When the Lu(0001)/ScB12(111) interface is calculated with r²SCAN+rVV10, the work of separation is 5.48 J/m², the shortest distance across is 2.33 Å and the contact potential is -2.43 eV.
We ran r²SCAN+rVV10 with HSE06 band edges on SnO(001)/Cu2ZnSnS4(100) and found that its valence offset (film less substrate) is 0.418 eV and its conduction offset (film less substrate) is -0.669 eV.
When Rh(001) on top of wolframite-type InTaO4(010) is calculated with r²SCAN+rVV10 (remark: this method failed a lab check: a work of adhesion's change between two substrates), the work of separation is 1.84 J/m², the work of adhesion (at most twice the metal's surface energy) is 1.84 J/m² and the contact angle is 114 degrees.
When Be on CdZnTe2(110) is calculated with r²SCAN with HSE06 band edges (remark: this method failed a lab check: a barrier's change between two contacts on one III–V crystal; this method failed a lab check: a barrier's change between two nitrides or other such compounds on Si or Ge), the electron barrier is 0.688 eV and the hole barrier is 0.789 eV.
When Cu(111) on top of Pb-terminated tetragonal perovskite-type PbTiO3(100) is calculated with r²SCAN+rVV10 (remark: this method failed a lab check: a work of adhesion's change between two substrates), the work of separation is 0.820 J/m², the work of adhesion (at most twice the metal's surface energy) is 0.822 J/m² and the contact angle is 124 degrees.
We ran r2SCAN on MoAlGe in P3212 and found that its density is 7.26 g/cm³, its energy above competing phases is -12 meV/atom, its cohesive energy is 4.63 eV/atom and its states at Fermi level is 0.65 per eV per atom.
We ran r²SCAN+rVV10 with HSE06 band edges on Pd(111) on top of ZrO2(001) (tetragonal zirconia type) and found that its electron barrier is 1.79 eV.
When the RbF(100)/Al5C3N(0001) interface is calculated with r²SCAN+rVV10, the work of separation is 0.498 J/m², the shortest distance across is 1.92 Å and the interface dipole is -3.73 eV.
When Pnma Ca2Ge(100) on Pnma Ca2Si(100), fit 2 is calculated with r²SCAN+rVV10, the work of separation is 1.71 J/m², the shortest distance across is 3.05 Å and the interface dipole is 0.0541 eV.
When Fm-3m Al(110) on P-3m1 La2O3(01-11) is calculated with r²SCAN+rVV10, the shortest distance across is 1.81 Å and the interface dipole is 2.03 eV.
We ran r²SCAN+rVV10 on the V3B2(100)/BeAl2O4(100) interface and found that its shortest distance across is 2.04 Å and its interface dipole is 0.818 eV.
We ran r²SCAN+rVV10 with HSE06 band edges on tetragonal ZrO2(100)/cubic BN(110) and found that its valence offset (film less substrate) is -1.67 eV and its conduction offset (film less substrate) is -1.77 eV.
We ran r²SCAN+rVV10 on the CaF2(110)/Au2O3(010) interface, fit 2 and found that its work of separation is 1.40 J/m², its shortest distance across is 2.04 Å and its interface dipole is -1.32 eV.
When the Nb5B6(010)/Cu(111) interface, fit 3 is calculated with r²SCAN+rVV10, the work of separation is 3.78 J/m², the shortest distance across is 2.49 Å and the contact potential is -0.711 eV.
We ran r²SCAN+rVV10 with HSE06 band edges on KZnF3(110)/CeO2(110) and found that its valence offset (film less substrate) is -1.79 eV and its conduction offset (film less substrate) is 1.11 eV.
When the YSi(010)/hexagonal BN(0001) interface is calculated with r²SCAN+rVV10 (remark: this method failed a lab check: work of separation), the work of separation is 0.423 J/m².
We ran r²SCAN+rVV10 on Pm-3m Sc3InN(100) on P63/mmc Ru(0001), fit 3 and found that its work of separation is 3.60 J/m², its shortest distance across is 2.36 Å and its contact potential is -1.81 eV.
We ran r²SCAN+rVV10 on the Ti2N(210)/SrS2(112) interface and found that its shortest distance across is 2.34 Å and its interface dipole is 1.11 eV.
When Pt(001) on top of rock salt-type LiF(001) is calculated with r²SCAN+rVV10 with HSE06 band edges, the electron barrier is 7.63 eV.
We ran r²SCAN+rVV10 on the TiSi2(010) (Cmcm)/hexagonal CdS(11-20) interface (remark: this method failed a lab check: work of separation) and found that its work of separation is 1.54 J/m².
We ran r²SCAN+rVV10 with HSE06 band edges on SrCuAs(10-12)/AlInAs2(100) [zincblende (110)] and found that its valence offset (film less substrate) is 0.816 eV and its conduction offset (film less substrate) is -0.0572 eV.
We ran r²SCAN+rVV10 on P-31m Ta2N(0001) on Im-3m W(110), fit 2 and found that its work of separation is 6.70 J/m², its shortest distance across is 2.74 Å and its contact potential is -0.00872 eV.
When MnPt(110) deposited on Na2Se(111) is calculated with r²SCAN+rVV10 with HSE06 band edges (remark: this method failed a lab check: a barrier's change between two metals on one substrate), the electron barrier is 0.716 eV and the hole barrier is 2.23 eV.
When W2B(211) deposited on InGaAs2(100) [zincblende (110)] is calculated with r²SCAN+rVV10 with HSE06 band edges (remark: this method failed a lab check: a barrier's change between two metals on one substrate), the electron barrier is -0.249 eV and the hole barrier is 0.808 eV.
We ran r2SCAN on Er2MgSi2 in P4/mbm (remark: 4f moments left out) and found that its net moment is 0.0 μB/atom.
When the PtSe2(0001)/Ta2O5(110) interface, fit 2 is calculated with r²SCAN+rVV10, the shortest distance across is 2.82 Å and the interface dipole is -0.754 eV.
We ran r²SCAN+rVV10 on Pd(111) on top of X2 oxyorthosilicate-type Y2SiO5(−111) and found that its spacing is 2.05 Å.
We ran r²SCAN+rVV10 with HSE06 band edges on CdP2(100)/Ag2O3(010) and found that its valence offset (film less substrate) is 1.38 eV and its conduction offset (film less substrate) is 1.80 eV.
When Cmcm InI(001) on I4122 CdAs2(100) is calculated with r²SCAN+rVV10, the work of separation is 0.548 J/m², the shortest distance across is 2.68 Å and the interface dipole is 0.480 eV.
We ran r²SCAN+rVV10 on the Ti2O(0001)/SrMg2As2(0001) interface (remark: this method failed a lab check: work of separation) and found that its work of separation is 1.68 J/m².
We ran r²SCAN+rVV10 with HSE06 band edges on hexagonal C(0001) deposited on PrSF(001) (remark: this method failed a lab check: a barrier's change between two metals on one substrate; 4f levels left out) and found that its electron barrier is 0.0950 eV and its hole barrier is 1.98 eV.
When the NiTe2(0001)/Mg(0001) interface is calculated with r²SCAN+rVV10, the work of separation is 0.997 J/m², the shortest distance across is 2.82 Å and the contact potential is 0.818 eV.